Calculated properties

Crystal & Symmetry & Case & Functional & Remark & Result \\
\hline
thermal ALD of Cu on Cu(111) from Cu(acac)2, then CH3CH(CH3)OH & - & doses: 10 Pa for 2 s then 100 Pa for 10 s, with 5 s purges, acac: acetylacetonate & a mean-field microkinetic model on r²SCAN+rVV10//rev-vdW-DF2 (worse than guessing on published processes) & this model missed its lab check; the precursor already loosens a ligand as it lands; the model has no sink for the precursor's carbon, so any that stays limits growth; no growth of Cu, with solid C favoured; that may be false, as this functional puts deposition too far uphill & net Cu GPC at 200 °C 0.00 atoms/nm² \\
initially clean asymmetric-dimer Si(100)-p(2×2) with H added to a coverage of 8.5 × 10¹⁴ atoms/cm² & - & recoil ejection of H from the surface, PKA: outermost H with 1 H–Si bond to the surface, E$_{PKA}$ = 3.702 eV, direction: outward normal, cell: 1.18 nm², temperature: 0 K, one trajectory & r²SCAN molecular dynamics & - & height gained by the hydrogen atom after 2.13 fs 0.53 Å; height gained by the hydrogen atom after 4.93 fs 1.05 Å; height gained by the hydrogen atom after 9.1 fs 1.56 Å; height gained by the hydrogen atom after 15.04 fs 2.06 Å \\
interstitial oxygen close to the interface between Al$_{2}$O$_{3}$ and GaN(0001) & - & 5.4 Å into the GaN from interface 2, the N face, (000-1), of GaN against Al2O3, bonded to 4 Ga at charge +2, bonded to 2 Ga + 1 N at charge 0 & HSE06 & one site in one model & net magnetic moment (spin only) in charge state 0 0.00 μ_B; shortest bond length of the O atom, to N, charge state 0 1.433 Å; Q(O) from IAO analysis, charge state 0 -0.52 e \\
Q³ α-cristobalite SiO$_{2}$(101) surface (4.9 SiOH nm⁻²) & - & band of the symmetric N-C stretch of CH3 bonded to N (mixed with the rock of CH3 bonded to N; 3 modes per cell) at the reacting site after the step B-O-H* + Hf(NMe2)4 → B-O-Hf(NMe2)3* + HNMe2 (earlier: BCl3 binds at O-H and loses Cl as HCl, then H2O replaces the grafted group's Cl with OH, releasing HCl (twice)), simulation cell of 1.6 nm² & r²SCAN+rVV10 & not checked against measurements; the product may have lower forms & IR intensity per cell with the field normal to the surface 11 km/mol \\
RuF5* dissociating into RuF4* and F* on Ru/Si-terminated RuSi (CsCl type) (110) precovered with 7.2 CH3 per square nanometre & - & slab cell with a surface area of 0.97 nm² & harmonic transition-state theory on optB88-vdW//rev-vdW-DF2 & the same calculation in rev-vdW-DF2 missed its lab check on clean surfaces' barriers; the surface itself rearranges; the layer rearranges into a higher form than its reference, and a lower one may exist; the saddle has no imaginary mode on a rigid slab; the saddle is mainly another motion than the bond's breaking; may be too fast, as any rise to the separated fragments isn't counted & log10 of the forward rate constant in s⁻¹ at 200 °C 8.2; log10 of the forward rate constant in s⁻¹ at 300 °C 9.1; log10 of the forward rate constant in s⁻¹ at 400 °C 9.8 \\
reaction Hf(NH2)Cp2Cl2* → HfCp2Cl2* + NH2* on Hf/N-terminated HfN(100) & - & - & r²SCAN+rVV10//rev-vdW-DF2 & the same calculation in rev-vdW-DF2 missed its lab check; an adsorbate's ring lies on the surface, and has nearly left its metal & activation energy (E$_{a}$) relative to the adsorbed reactant state 1.62 eV \\
decomposition SiFCH$_{3}$* → CH$_{3}$* + SiF* on MoSi$_{2}$(110) (tetragonal, Mo/Si-terminated) & - & - & harmonic transition-state theory on r²SCAN+rVV10//rev-vdW-DF2 & the same calculation in rev-vdW-DF2 missed its lab check on barriers & log10 of the forward rate constant in s⁻¹ at 200 °C 5.0; log10 of the forward rate constant in s⁻¹ at 300 °C 6.2; log10 of the forward rate constant in s⁻¹ at 400 °C 7.0; lg(k$_{rev}$/s⁻¹) at 300 °C, site-normalised, unit coverages 10.0 \\
pristine monoclinic ZrO$_{2}$($\bar{1}$11) & - & surface O atom (bonded to 3 Zr, and to Zr of the adsorbate; 0.4 Å below the adsorbate-free surface's top heavy atom) beside intact adsorbed Zr(NMe2)4, surface concentration Γ = 0.75 nm⁻² & PBEsol ΔSCF on r²SCAN+rVV10 geometries & its lab check passed, but had no case like this; at best metastable, as a reacted form is lower & O 1s binding energy (referenced to the vacuum level of the adsorbate-free surface, calibrated to one measured line) 535.12 eV; O 1s core-level shift with respect to the substrate line -0.22 eV \\
KTaO$_{3}$ & Pm$\bar{3}$m, #221 & cubic perovskite structure, stretched along [100] with the remaining stresses relaxed to zero & r²SCAN & past the first instability in r2SCAN & strain energy at 15% tensile strain 237.9 meV/atom; strain energy at 17.5% tensile strain 300.0 meV/atom; strain energy at 20% tensile strain 363.6 meV/atom; strain energy at 22.5% tensile strain 427.7 meV/atom; strain energy at 25% tensile strain 491.6 meV/atom; strain energy at 27.5% tensile strain 554.6 meV/atom \\
monoclinic HfO2 & P21/c & interstitial W, net spin 0 μB at charge +6 and 1 μB at charge +5 & HSE06 & an unsure charge correction & transition level (6+/5+) above E$_{v}$ 0.96 eV; transition level (6+/5+) below E$_{c}$ 4.76 eV \\
As substituting for Ga near the interface of Al$_{2}$O$_{3}$ with the cation-terminated In$_{0.5}$Ga$_{0.5}$As(001) surface & - & IF 1, upper cation-terminated (001) In$_{0.5}$Ga$_{0.5}$As face against Al$_{2}$O$_{3}$, depth 3.1 Å in In$_{0.5}$Ga$_{0.5}$As, NN: 4 As & HSE06 & one site in one model; the defect moves or rebonds away from this site; this method missed its lab check & +1/0 trap level above the In$_{0.5}$Ga$_{0.5}$As valence band edge 0.43 eV; thermodynamic transition level (+1/0), energy below the conduction band edge of In$_{0.5}$Ga$_{0.5}$As 0.09 eV; (+1/0) charge transition level above the a-Al$_{2}$O$_{3}$ VBM 2.81 eV; E$_{C}$ − E$_{t}$ (+1/0, a-Al$_{2}$O$_{3}$) 2.62 eV \\
a-In-Ga-O (cation ratio In:Ga = 1:5) & - & O atom (bonded to 1 In and 2 Ga; 2.37 Å from the defect) at an O vacancy (charge +2; the missing O was bonded to 3 Ga; nearest metals Ga at 1.6 Å, Ga at 2.4 Å, Ga at 3.1 Å, In at 3.3 Å and Ga at 3.6 Å) & r²SCAN & such values missed their lab check; a learned potential made the glass; includes a lasting rearrangement of the glass & C_Q (e²qQ/h) of ¹⁷O -4.40 MHz; asymmetry parameter η of the electric field gradient tensor 0.45 \\
SiH$_{3}$N(CH$_{3}$)$_{2}$ adsorbed on the CH$_{3}$-precovered Si-terminated NbSi$_{2}$(10$\bar{1}$2) surface (7.8 CH$_{3}$/nm²) & - & A = 1.53 nm² & rev-vdW-DF2 & may include a further rebuilding of the surface; a rough estimate, and no saddle; the path's top lies elsewhere & energy barrier for the molecule to penetrate the adlayer, relative to the gas phase 0.47 eV \\
fluorinated β-Ga$_{2}$O$_{3}$(010) (2.9 nm⁻² terminal F, 8.7 nm⁻² bridging F) & - & etch step *GaF3 + *O + HF(g) + H2O(g) → *GaF3-F + *O-H + H2O(g) (HF splitting its H-F bond over GaF3 and O, with H2O as the proton's relay), in-plane cell area of 1.37 nm² & HSE06-D3(BJ)//r²SCAN+rVV10 & not checked against measurements; the surface is metastable, as it has a lower form & total binding energy of the two coadsorbed reactants relative to the free molecules and surface (negative if bound) -2.43 eV; E(separated products) − E(separated reactants) -0.79 eV \\
MgO & - & pair made of a Ti atom occupying a Mg lattice site and a Li atom occupying a Mg lattice site, lowest formation energy configuration for each q & r²SCAN & not checked against measurements & relaxation volume of the defect with charge 0 0.6 Å^3 \\
interstitial oxygen close to the interface between Al$_{2}$SiO$_{5}$ and GaN(0001) & - & 1.3 Å into the GaN from interface 2, the N face, (000-1), of GaN against Al2SiO5, bonded to 4 Ga at charge +2, bonded to 3 Ga at charge -2 & HISS & one site in one model; a metastable level in HSE06; includes a wider rearrangement of the stack; the defect moves or rebonds away from this site; its depth differs with its charge; the same calculation in HSE06 missed its lab check & +2/+1 trap level above the GaN valence band edge 1.97 eV \\
amorphous InGaZnO$_{4}$ surface carrying 6.9 × 10¹⁴ OH/cm² & - & band of the bend of OH bonded to two Zn (the lower in wavenumber of 2 such; one mode per cell) at the reacting site before the step O-H* + O-SiH3* → (O)2SiH2* + H2 (earlier: SiH3(NiPr2) binds at O-H and loses NiPr2 as HNiPr2), simulation cell of 1.2 nm² & PBEsol & such values missed their lab check in r2SCAN+rVV10; one small patch, and a learned potential made the glass; less sure, as it couples to atoms that were held & harmonic wavenumber 733 cm^-1 \\
the reaction Ru(dmpd)2* → Ru(CH3C(CH)CHC(CH2)CH3)(dmpd)* + H* on Ru(10-15) precovered with 1.2 dmpd per nm² & - & 1.69 nm² cell, dmpd: 2,4-dimethylpentadienyl & harmonic transition-state theory on optB88-vdW//rev-vdW-DF2 & the same calculation in rev-vdW-DF2 missed its lab check on clean surfaces' barriers; an adsorbed state may be short-lived; may be too fast, as any rise to the separated fragments isn't counted & log10 of the forward rate constant in s⁻¹ at 200 °C 10.2; log10 of the forward rate constant in s⁻¹ at 300 °C 10.7; log10 of the forward rate constant in s⁻¹ at 400 °C 11.1 \\
I-adsorbed InP(110) (θ = 1.4 I/nm², initially adsorbate-free surface) & - & cell area 1.47 nm² & r²SCAN+rVV10 & - & mean Bader charge before modification of surface P bonded to 1 I of the added atoms -0.82 e; mean net atomic charge (Bader) after modification, surface P with 1 added I neighbors -0.55 e; ⟨d(P–In)⟩ of the intact back bonds before modification for surface P bonded to 1 of the added I atoms 2.528 Å; final mean length of surviving P–In back bonds at surface P coordinated by 1 added I 2.598 Å \\
a-In-Zn-O (cation ratio In:Zn = 5:1) & - & O atom (bonded to 4 In; 3.58 Å from the defect) at interstitial H (charge +1; as a hydroxyl; nearest metals Zn at 2.5 Å, Zn at 2.5 Å, In at 2.7 Å, In at 2.7 Å and In at 2.8 Å) & LAK on r²SCAN geometries & such values missed their lab check; a learned potential made the glass; the sign means little, as η is near 1 & C_Q (e²qQ/h) of ¹⁷O 1.02 MHz \\
a-SiO$_{2}$ on a-InGaZnO$_{4}$ & - & O atom (bonded to 1 H at 1.02 Å and 2 Ga at 1.86 to 2.02 Å; bonded to the added H; 4.2 Å into the amorphous InGaZnO4 from the interface) at a Ga vacancy with added H (charge -2; 3.0 Å into the amorphous InGaZnO4 from the interface) in a stack & r²SCAN ΔSCF on HSE06 geometries & atoms' shifts narrowly missed their lab check; one small model of the interface; includes a wider rearrangement of the stack & ΔE$_{B}$(O 1s) relative to the same atom in the defect-free system -0.06 eV \\
rock-salt MgO with 4 Ga for Mg and 2 Mg vacancies in 16 formula units & - & lowest arrangement found, stress-free, space group C2/m, pseudocubic axes a ≤ b ≤ c & LDA & not checked against measurements & a 4.145 Å; b lattice parameter 4.154 Å; cell length c 4.170 Å; volume per f.u. 17.95 Å^3; largest cell-angle deviation Δθ$_{max}$ from 90° 0.1 degrees \\
amorphous oxide with a metal composition of In:Ga:Zn = 4:1:1 & - & In atom (with a share of the trapped electrons; neighbours O at 2.09, 2.10, 2.21 and 2.29 Å; nearest metal In at 2.97 Å; 1.62 Å from the defect) at an O vacancy (charge 0; the missing O was bonded to 4 In; nearest metals In at 1.6 Å, In at 1.9 Å, In at 2.0 Å, In at 2.7 Å and In at 3.6 Å) & r²SCAN ΔSCF & not checked against measurements; a learned potential made the glass & In 3d binding energy relative to the average for indium in the defect-free film -0.18 eV \\
zinc-blende GaAs & F-43m & Ta on Ga's site, charge 0, spin 1, about Td symmetry, nucleus: As with 3 Ga at 2.46 Å and 1 Ta at 2.52 Å, 2.52 Å from the atom with the most spin, mean of 4 alike & HSE06 & the isotropic part lacks core polarization; in a test radical the isotropic part was over 25% off the all-electron value & ⁷⁵As isotropic hfcc -48.7 MHz; ⁷⁵As anisotropic HFCC (A∥ − A$_{iso}$)/2 -2.75 MHz \\